At the GGA-PBEsol level, TiMo3C4 in C2/m, monoclinic (-0.5% biaxial strain in the (001) plane) shows an atomic volume of 10.0 Å³ per atom.